formula	symmetry	system	theory	remark	defect formation enthalpy ΔHf [eV]
SiGe	Cm	neutral Si vacancy (site 4 of 5), 30-atom cell, Ge-rich	PBE	-	2.69
MnFe7N2	P4/mmm, no. 123	neutral V(Mn), vs. pure elements, 40 atoms/cell	MACE-MPA-0 (machine-learned potential)	-	1.25
1T-TiS2	-	neutral V(Ti), 27-atom supercell at +1.5% equibiaxial strain parallel to (0001), S-rich growth conditions	vdW-DF-cx	doubtful: it includes the strain energy of another functional's geometry	2.55
GaAl2BAs4	Pm, no. 6	neutral V(Ga), vs. pure elements, 32 atoms/cell	r2SCAN	-	3.35
TaTi3Si2Ge2	Pmmm	neutral Ti vacancy (site 1 of 3), 32-atom cell, from the pure elements	PET-MAD-S 1.6 (machine-learned potential)	-	1.33
TaNb3AsP3	Cm, no. 8	neutral V(P) (site 3 of 3), vs. pure elements, 24 atoms/cell	r2SCAN	-	4.53
PtPd5Si3	Cm, no. 8	neutral V(Pd) (site 3 of 3), vs. pure elements, 27 atoms/cell	RPBE	doubtful: it includes the strain energy of another functional's geometry	1.17
ZrW2	Fd-3m, no. 227	neutral W(Zr), 24-atom supercell, W-rich conditions	PBE	-	1.24